Computed values

PBEsol on r2SCAN+rVV10 geometries gives a free-standing (001) film of 6 cation layers cut from monoclinic (P21/c) ZrO2 (2×1 cell, bare, doped with 2 Al for Zr and 1 O vacancy per 54 Å² cell, dopants in the outermost cation layer) (remark: the same calculation in r2SCAN+rVV10 missed its lab check; the doped film is only metastable with the dopants in the middle) a segregation energy E$_{seg}$ relative to the slab centre (negative = favourable) of -0.792 eV per Al.